First-principles data

Task: estimate the AM05 result for the (10-10) surface of Ta2Ni3Zn [P63/mmc] (4.2 Å film) (remark: doubtful: it includes the strain energy of another functional's geometry).
Answer: surface energy γ 3.1 J m⁻²

Task: estimate the r²SCAN result for Ru2Co3 [Immm].
Answer: density of electronic states g(E) within roughly 0.2 eV on either side of the Fermi level 0.858 states/eV per atom, spin polarisation of the electronic states near the Fermi level -42.48 % and highest spin moment of any atom 1.995 μ_B

Q: What does HSE06 give for a neutral vacancy on the Ge sublattice (V_Ge) in trigonal Al6Ge2Pd [No. 157] (27-atom simulation cell, with respect to the elemental phases) (remark: doubtful: it includes the strain energy of another functional's geometry)?
A: The formation energy is 0.6 eV.

Task: estimate the DD-RSH-CAM result for Ge substituting for C in KNiAu3C6N6 [P312] (1 in 12).
Answer: calculated maximum gap around the Fermi energy 3.955 eV, calculated HOMO-LUMO energy gap ΔEHL 3.955 eV, total magnetic moment per cell 4 μ_B and highest spin moment of any atom 1.869 μ_B

Q: What does HSE06 give for rhombohedral Cr2K2O8Pb [No. 166]?
A: The calculated maximum gap around the Fermi energy is 3.622 eV and the calculated HOMO-LUMO energy gap ΔEHL is 3.622 eV.

Task: estimate the PBEsol+DMFT result for P-site Se (Se_P) in cubic AlCr6P [No. 200] (1/4 substitution).
Answer: largest screened d-shell local moment in the paramagnetic phase 0.218 μ_B and largest instantaneous d-shell magnetic moment 1.990 μ_B

Task: estimate the r²SCAN result for fcc metallic rhodium.
Answer: density of electronic states g(E) within roughly 0.2 eV on either side of the Fermi level 1.258 states/eV per atom and mean Fermi velocity ⟨vF⟩ 6.345 10⁵ m/s

Q: What does r²SCAN+rVV10 give for full-Heusler PbPd2Sc (remark: doubtful: it includes the strain energy of another functional's geometry)?
A: The heat of formation is -0.7 eV per atom.

Q: What does WC give for a (110)-oriented surface of orthorhombic platinum monosilicide (slab thickness = 6.1 Å)?
A: The work function Φ is 4.8 eV.
In the lab, PtSi (Pnma) shows a work function of 5.4 eV (approximate mid-value of reported values).

Q: What does r²SCAN give for the (10-10) surface of Zr2Fe3Si [P63/mmc] (12.8 Å film)?
A: The magnetization M is 0.9 μ_B/atom.

Q: What does PBEsol+DMFT give for B2 RuAl [Pm-3m]?
A: The largest screened d-shell local moment in the paramagnetic phase is 0.124 μ_B and the largest instantaneous d-shell magnetic moment is 1.411 μ_B.

Task: estimate the r²SCAN+rVV10 result for Ge-site Ga (Ga_Ge) in orthorhombic GeSi5 [No. 31] (1/4 substitution).
Answer: substitutional energy 0.6 eV

Q: What does DSH give for Mg-site Sc (Sc_Mg) in rhombohedral I4MgV [No. 166] (1/4 substitution) (remark: doubtful: the moment doesn't fit the electron count, so bands are partly filled on this k-mesh)?
A: The calculated maximum gap around the Fermi energy is 3.881 eV, the calculated HOMO-LUMO energy gap ΔEHL is 0.000 eV, the total magnetic moment per cell is 12 μ_B and the highest spin moment of any atom is 2.862 μ_B.

Task: estimate the r²SCAN+rVV10 result for As-site Ge (Ge_As) (7-fold site) in orthorhombic As2Ca [No. 62] (1/16 substitution).
Answer: calculated HOMO-LUMO energy gap ΔEHL 0.000 eV

Q: What does PBEsol give for orthorhombic Pd5Pt4Zn [No. 47]?
A: The density of electronic states g(E) within roughly 0.2 eV on either side of the Fermi level is 1.435 states/eV per atom, the Voigt–Reuss–Hill shear modulus is 60.82 GPa, the E_VRH is 167.7 GPa, the νH is 0.378, the longitudinal sound velocity vl (polycrystalline) is 4.449 km/s and the isotropic aggregate VS is 1.969 km/s.

Q: What does r²SCAN give for a neutral vacancy on the As sublattice (V_As) (site 6 of 6) in rhombohedral As6Ga4In3P [No. 160] (42 atoms/cell)?
A: The average outward relaxation of the first-neighbor shell around the defect is -0.258 Å and the maximum change in position of a host atom is 0.447 Å.

Q: What does PBEsol give for a (11-20)-oriented surface of rhombohedral AsLaSbY [No. 160] (slab thickness = 6.5 Å)?
A: The surface energy γ is 1.2 J m⁻².

Task: estimate the r²SCAN result for a (100)-oriented surface of orthorhombic AgAl4Co2Ni [No. 65] (slab thickness = 6.0 Å).
Answer: density of electronic states g(E) within roughly 0.2 eV on either side of the Fermi level 0.482 states/eV per atom

Task: estimate the r²SCAN result for monoclinic Al4GaIn3N2P6 [No. 8].
Answer: mean nearest-neighbour distance of In 2.222 Å and mean nearest-neighbour distance of Ga 2.074 Å

Q: What does PBEsol give for Fe-site Li (Li_Fe) in Heusler Co2FeSi (1/8 substitution)?
A: The density of electronic states g(E) within roughly 0.4 eV on either side of the Fermi level is 0.855 states/eV per atom, the total magnetic moment per cell is 38.76 μ_B and the highest spin moment of any atom is 2.755 μ_B.

Q: What does r²SCAN give for Au-site Hg (Hg_Au) (next to 2 Au and 4 Pt) in orthorhombic Au5Ba2Pt5 [No. 47] (10% Hg substitution)?
A: The ⟨d⟩ from the doped site to its 6 NNs is 2.793 Å and the volume change per atom is 0.734 %.

Task: estimate the BLYP result for tetragonal Ag8Sc [No. 139].
Answer: density of electronic states g(E) within roughly 0.2 eV on either side of the Fermi level 0.523 states/eV per atom

Q: What does HSE06 give for a (100)-oriented surface of tetragonal GeSY [No. 139] (slab thickness = 7.5 Å) (remark: doubtful)?
A: The work function Φ is 4.7 eV.

Q: What does HSE06 give for Sc2Ta3C4 [C2/m]?
A: The density of electronic states g(E) within roughly 0.2 eV on either side of the Fermi level is 0.242 states/eV per atom.

Q: What does r²SCAN give for a (10-10) film of Mg3La3PdIn2 (about 13 Å thick (on the ordered crystal's own axes), with Al for the outermost In)?
A: The work function Φ is 2.9 eV.

Task: estimate the PET-OMAD-S (machine-learned potential) result for rhombohedral AuP8Pd3 [No. 148].
Answer: stiffness matrix element C44 88.08 GPa and νH 0.289

Task: estimate the PBEsol result for Te-site I (I_Te) (6-fold site) in orthorhombic Rb2SnTe5 [No. 69] (1/20 substitution).
Answer: calculated maximum gap around the Fermi energy 0.213 eV and calculated HOMO-LUMO energy gap ΔEHL 0.000 eV

Task: estimate the SevenNet-l3i5 (machine-learned potential) result for orthorhombic As3BiLa4O4Ti2Zn2 [No. 42].
Answer: mixing energy relative to La2TiZnAs2O2 and La2TiZnBi2O2 in the P-4m2 structure -3.894 meV atom⁻¹

Task: estimate the r²SCAN+D4 result for a neutral vacancy on the Sb sublattice (V_Sb) in monoclinic As3In5Sb2 [No. 12] (30 atoms/cell).
Answer: density of electronic states g(E) within roughly 0.4 eV on either side of the Fermi level 0.401 states/eV per atom

Q: What does rMS-RPBEl give for TaTiNb4Ge4 [P4/m] (remark: doubtful: it includes the strain energy of another functional's geometry)?
A: The heat of formation is -0.6 eV per atom.

Q: What does r²SCAN+D3(BJ) give for a sheet of TaWS2Se2 [Cm] (2 layers)?
A: The cleaving energy is 0.5 J m⁻².

Q: What does LDA give for rhombohedral PRh4Si [No. 166]?
A: The density of electronic states g(E) within roughly 0.4 eV on either side of the Fermi level is 0.583 states/eV per atom.